At the transition-state theory on optB88-vdW//r2SCAN+rVV10 level, the reaction OH* + MeSO3H → O3SMe* + H2O (MeSO3H = methanesulfonic acid) on methylated amorphous SiO2 (a model of SiOCH), with 2.8 Si-CH3 and 1.4 OH per nm² (1.45 nm² cell, gas at 10 Pa) (remark: r2SCAN+rVV10 missed its lab check on sticking probabilities; a higher saddle may lie on the way; a lower path may exist; one patch of a glass that a learned potential made; the saddle covers only part of the step; the slab may have a lower form) shows a log10 of the net rate per site in s⁻¹ at 150 °C, ignoring competing reactions of -1.1, a log10 of the net rate per site in s⁻¹ at 250 °C, ignoring competing reactions of -1.1, a log10 of the net rate per site in s⁻¹ at 350 °C, ignoring competing reactions of -1.1 and a log10 of the net rate per site in s⁻¹ at 450 °C, ignoring competing reactions of -1.1.